Compound	System	Theory	Remark	ΔE_mix vs. isostructural 2D Sn₂SeS₃ and 2D Hf₂SeS₃ [meV atom⁻¹]
HfSnSeS3	sheet	HSE06	doubtful: it includes the strain energy of another functional's geometry	62.51